otherwise hydrogen-covered silicon (001)-(2×1) surface, reaction Si2H6(g) → SiH3* + SiH3* (dissociative adsorption; SiH3 goes to the Si atom and SiH3 to the Ga atom) at the two atoms of one dimer (bare Si and bare Ga), in-plane supercell area 2.36 nm²
functional: HSE06-D3(BJ)//r²SCAN+rVV10
remark: not checked against measurements
adsorption energy before reaction (negative if bound): -0.61 eV

amorphous mixed oxide of indium, gallium and zinc in the atomic proportions 1:4:1, Ga atom (with a share of the trapped electrons; neighbours O at 1.82, 1.88 and 1.91 Å; nearest metal Ga at 2.63 Å; 1.57 Å from the defect) at an O vacancy (charge 0; the missing O was bonded to 1 In and 2 Ga; nearest metals Ga at 1.6 Å, Ga at 1.7 Å, In at 2.0 Å, Ga at 3.0 Å and Ga at 3.3 Å)
functional: r2SCAN
remark: a learned potential made the glass
gain of s electrons in the atom's sphere (relative to the same atom without the defect): 0.06

α-AlF3(01-12) at its fivefold site, reaction Al(hfac)2* + F* → Al vacancy + AlF(hfac)2(g) at a top Al atom (originally bonded to 5 F), 1.92 nm² cell
functional: r²SCAN+rVV10
remark: not checked against measurements; a state may be metastable
desorption energy of the etch product: 4.99 eV

alpha-Al2O3 (R-3c, rhombohedral), Cd atom occupying an Al lattice site, μi = μi(pure element) for every species
functional: HSE06
remark: not checked against measurements
formation energy with Fermi level in mid gap: 6.28 eV
most stable charge with Fermi level in mid gap: -1 e
formation energy with Fermi level at valence band top (charge -1): 10.34 eV

anatase-phase TiO2 with 2 Al substituted for Ti and 1 O atom removed in a cell of 8 formula units, energetically most favorable arrangement found, stress-free (P-1), referred to the ideal anatase cell with a ≤ b
functional: PBEsol
remark: the same calculation in r2SCAN+rVV10 missed its lab check; the anatase cell is partly reconstructed; a lower form of the anatase cell exists
soft-mode frequency along a: 355 cm-1
soft-mode frequency along b: 66 cm-1
soft-mode frequency along c: 66 cm-1
soft-mode share of the ionic permittivity along a: 0.11
soft-mode share of the ionic permittivity along b: 0.20
soft-mode share of the ionic permittivity along c: 0.14

a-InGaZnO4 cooled at a rate of 270 × 10¹² K/s, Ga atom (bonded to 4 O; to 5 O without the defect; 3.90 Å from the defect) at an O vacancy (charge +2; the missing O was bonded to 1 In, 1 Ga and 1 Zn; nearest metals Zn at 1.7 Å, In at 2.1 Å, Ga at 2.9 Å, Zn at 3.2 Å and Zn at 3.5 Å)
functional: r2SCAN
remark: not checked against measurements; a learned potential made the glass; includes a lasting rearrangement of the glass; without the cell's charged background, about 0.2 eV higher per unit of positive charge; with the core hole its sign may differ
initial-state Ga 1s binding-energy shift (relative to its element's mean in the defect-free film): 0.36 eV
initial-state Ga 1s binding-energy shift (relative to the same atom without the defect): 0.23 eV

SiH3 adsorbed on Si-terminated C54-TiSi2(111) precovered with 7.3 Cl per nm², 1.36 nm² cell
functional: r²SCAN+rVV10//rev-vdW-DF2
remark: the same calculation in rev-vdW-DF2 missed its lab check on clean surfaces; the surface itself rearranges; the layer rearranges into a lower form than its reference; an adsorbed state may be short-lived; the layer has a lower arrangement that the search missed; may include a further rebuilding of the surface
formation energy (against SiH4(g) and H2(g)): -0.46 eV
change in adsorption energy from the clean surface (positive if weaker): -0.03 eV

EtSH adsorbed on Ru(0001), with a quarter layer of O in hcp hollows (2×2), molecular adsorption, coverage 0.99 nm⁻²
functional: r²SCAN+rVV10
deformation energy of the surface: 0.06 eV
deformation energy of the adsorbate: 0.05 eV
interaction energy of the deformed adsorbate and surface: -1.82 eV
nonlocal dispersion term of the adsorption energy: -0.43 eV